With HSE06 on r2SCAN geometries, we obtain for a Ga atom (bonded to 5 O; 3.46 Å from the defect) at an O vacancy (charge 0; the missing O was bonded to 4 Zn; nearest metals Zn at 1.6 Å, Zn at 1.8 Å, Zn at 1.9 Å, Zn at 2.6 Å and Ga at 3.5 Å) in In-Ga-Zn oxide (amorphous, 1:3:6 metal atomic ratio) (remark: such values missed their lab check; a learned potential made the glass) a NQCC C_Q for Ga-71 of -7.7 MHz.